NH* on Al/Ni-terminated NiAl(110), 0.94 nm² of surface per periodic cell by optB88-vdW//rev-vdW-DF2 (remark: not checked against measurements; the surface itself rearranges; at best metastable in rev-vdW-DF2) → adsorbate formation energy averaged over the layer, 13.8 nm⁻², with chemical potentials set by NH3(g) and H2(g) -0.02 eV
W adatom on Si-terminated W5Si3-type W5Si3(110), non-reconstructed surface by PBEsol (remark: not checked against measurements; its lowest form is W on Si's site plus Si adatom; another, rearranged cut of this plane is lower) → E_f,eff (300 °C, stoichiometric bulk reference) 1.27 eV
gas-phase reaction SbH2Et → SbH2 + Et by a collision-limit estimate on PBE0-D3(BJ) (remark: not checked against measurements) → upper limit of log10 k∞ (k∞ in s⁻¹) at 200 °C -5.1, upper limit of log10 k∞ (k∞ in s⁻¹) at 300 °C -1.0, upper limit of log10 k∞ (k∞ in s⁻¹) at 400 °C 2.0
gaseous CuFCl, name: chlorofluorocopper by CCSD(T)//ωB97X-D3(BJ) (remark: not checked against measurements; a ground state's spin is unsure) → IE_ad 11.69 eV
Σ3(11-1)/(-1-15)[1-10] asymmetric tilt GB in diamond cubic Ge by HSE06 (remark: not checked against measurements; may not be converged; may depend on the cell's size) → work of separation, W_sep 1.86 J/m^2
wurtzite Al0.75Sc0.25N alloyed with Ga at 16.7% of the cation sites, (0001) film, 0% epitaxial strain, one Al28Sc12Ga8N48 SQS supercell by LDA (remark: the same calculation in r2SCAN+rVV10 missed its lab check) → ordinary component of the high-frequency dielectric tensor, E ⊥ c 5.33, ε_zz^∞ (z ∥ c) 5.58
amorphous In-Ga-Zn-O (In:Ga:Zn = 2:1:1), O atom (neighbours Ga at 1.83 Å (which has 4 O), Zn at 2.00 Å (4 O), Zn at 2.04 Å (4 O), In at 2.22 Å (5 O)), defect-free quenched configuration #7 by LAK ΔSCF on r2SCAN geometries (remark: not checked against measurements; a learned potential made the glass) → O 1s core-level shift (CLS) from the mean O binding energy in the pristine film 0.19 eV
2H-MoTe2, Bi_Te, each chemical potential set to the energy per atom of the pure element by r2SCAN+rVV10 with HSE06 band edges (remark: not checked against measurements) → formation energy with the Fermi level at midgap 1.29 eV, most stable charge state with the Fermi level at midgap -1 e